Calculated properties

the gas-phase dissociation GaCl2(NC4H8) → GaCl(NC4H8) + Cl, ligand: pyrrolidino | CCSD(T)//ωB97X-D3(BJ) (remark: not checked against measurements) | bond strength (BDE, 0 K): 4.39 eV